DFT results

reaction cyclo[CH2CH2CH2CHCHCH]* → chd* + H* on Ru/Si-terminated CsCl-type RuSi(110), chd: 1,3-cyclohexadiene by RPBE//rev-vdW-DF2 (remark: not checked against measurements) => reaction energy (each species adsorbed separately) 0.15 eV
freestanding (101)-oriented tetragonal Hf0.5Zr0.5O2 (P42/nmc) thin film with a thickness of 2 cation layers, indexed on a 3.6 × 3.6 × 5.2 Å cell, Hf and Zr in alternate planes, in-plane lattice relaxed, with areas as cut, bare by r²SCAN+rVV10 (remark: not checked against measurements; the film left that phase as it relaxed, and what it became depends on the search; the k-mesh can miss a band edge) => ionisation energy (mean of both faces) 7.79 eV, electron affinity (mean of both faces) 3.10 eV, calculated band gap (counting any surface states) 4.69 eV
trigonal yttrium oxide fluoride, B atom occupying an O lattice site by HSE06 (remark: this charge state isn't settled) => distance from the B atom to its nearest neighbour, O (charge +5) 1.36 Å, displacement of the B atom from the lattice site (charge +5) 1.05 Å, distance from the B atom to its nearest neighbour, O (charge +3) 1.40 Å, displacement of the B atom from the lattice site (charge +3) 1.10 Å, distance from the B atom to its nearest neighbour, O (charge +1) 1.45 Å, displacement of the B atom from the lattice site (charge +1) 0.65 Å
gaseous WF2Cl, name: chlorodifluorotungsten by ωB97M-V without VV10//ωB97X-D3(BJ) => dipole moment 0.08 D
interstitial oxygen just below the Al/Ir-terminated (110) surface of IrAl, adsorbate density 9.8 O nm⁻² (5/cell), lowest-energy subsurface position of the weakest-bound atom for depths down to 2.15 Å, remaining adsorbates on the surface by rev-vdW-DF2 => vibrational frequency of O in the fixed host (lowest of three modes) 392 cm⁻¹, vibrational frequency of O in the fixed host (middle of three modes) 490 cm⁻¹, vibrational frequency of O in the fixed host (highest of three modes) 571 cm⁻¹
skutterudite LaOs4Sb12, after r2SCAN structural relaxation by LAK => ballistic conductance per area (across the (001) plane) 0.188 ×10¹⁵ S/m², ballistic conductance per area (across the (110) plane) 0.198 ×10¹⁵ S/m², ballistic conductance per area (across the (111) plane) 0.205 ×10¹⁵ S/m²
surface-hydroxylated α-Al2O3(0001) with bridge-bonded OH at an areal density of 15.3 nm⁻², band of the bend of OH bonded to two Al (mixed with the symmetric N-C stretch of CH3 bonded to N; rock of CH3 bonded to N; the higher in wavenumber of 2 such; 2 modes per cell) at the reacting site after the step O-H* + SiMe2(NMe2)2 → O-SiMe2(NMe2)* + HNMe2, lateral cell size 1.4 nm² by r²SCAN+rVV10 (remark: such values missed their lab check in r2SCAN+rVV10; the product may have lower forms) => harmonic wavenumber (intensity-weighted mean) 1004 cm-1, harmonic wavenumber with D in place of H 778 cm-1
CCC on the Si-terminated (111) surface of C54-phase TiSi2 by RPBE//rev-vdW-DF2 (remark: the same calculation in rev-vdW-DF2 missed its lab check; the surface itself rearranges) => formation energy (against CH4(g) and H2(g)) 6.10 eV